Within r2SCAN, a Ga atom (neighbours O at 1.82, 1.84 and 1.90 Å; nearest metal In at 3.11 Å; 1.85 Å from the defect) with the most spin in its sphere at an O vacancy (charge +1; the missing O was bonded to 2 In and 1 Ga; nearest metals Ga at 1.9 Å, In at 2.1 Å, In at 3.0 Å, Ga at 3.7 Å and Ga at 3.7 Å) in amorphous InGaZnO4 (remark: a learned potential made the glass; it may ionize in a larger cell; this form is never the stable one in HSE06) is found to have a spin-up minus spin-down s-electron count in the atomic PAW sphere of 0.103 electrons, a spin-up minus spin-down p occupancy of the atom's PAW sphere of 0.088 electrons and a d-projected spin population within the atomic PAW sphere of 0.006 electrons.